Simulation summary

formula  case  functional  mixing energy relative to isostructural HfSnS2Se2 and HfSnTe2Se2 sheets [meV atom⁻¹]
ordered HfSnTe1.5S0.5Se2  atomically thin sheet  PET-OMat-S (machine-learned potential)  -0.057
ordered HfSnTe0.5S1.5Se2  atomically thin sheet  DFT-PBE  -3.888
HfSnTeSSe2  atomically thin sheet  DFT-PBE  5.788